Calculations on rutile TiO2 with 2 Al for Ti and 1 O vacancy in 8 formula units (lowest arrangement found, (100) film at -1% biaxial strain, space group P1, the ideal rutile cell's axes) with PBEsol on r²SCAN+rVV10 geometries (remark: this method missed its lab check) yield an optical dielectric constant along the a axis of 5.62, an ε∞ (E ∥ b) of 5.52 and an optical dielectric constant along the c axis of 6.51.